Computed values

Q: What does HSE give for a 2D form of HgGeSe₂ (remark: doubtful)?
A: The CBM depth below vacuum is 5.35 eV.

Task: estimate the GGA-PBEsol result for ordered Sn₀.₂₅Si₀.₅Ge₀.₂₅O₂ (P4̄m2) ((2,2) superlattice).
Answer: electron effective mass 0.65 m_0

Q: What does r2SCAN+rVV10 give for a 2D form of CrSe₂ (chromium diselenide) (bilayer, 0° twist, Se atop Cr)?
A: The WF is 6.06 eV.

Task: estimate the LDA result for a 2D form of Bi₂Te₃ (bismuth(III) telluride) (bilayer, 180° twist, Te above subsurface Te) (remark: doubtful).
Answer: ionization energy 5.14 eV

Task: estimate the rVV10 result for ordered Si₀.₃₇₅Ge₀.₃₇₅Sn₀.₂₅ (Pm) ((1,1) superlattice).
Answer: density of states within about 0.4 eV of the Fermi energy 0.114 states/eV per atom

Task: estimate the PBE+D3(BJ) result for ZrBr₂Cl₂ (P1̄) ((1,1) superlattice).
Answer: calculated density 3.531 g/cm^3, average nearest-neighbor distance ⟨d_NN⟩ 2.459 angstrom, lattice constant a 6.374 angstrom, b-axis lattice constant 6.576 angstrom, c 7.653 angstrom and mean nearest-neighbour distance of Cl 2.419 angstrom

Q: What does GGA-PBEsol give for CdZnS2 (P3m1)?
A: The electron effective mass is 0.14 m_0.

Q: What does r²SCAN give for ordered NbMo₀.₅W₀.₅SSe₃ (Pmm2) ((1,1) superlattice) (remark: doubtful: it includes the strain energy of another functional's geometry)?
A: The enthalpy of formation is -0.89 eV/atom.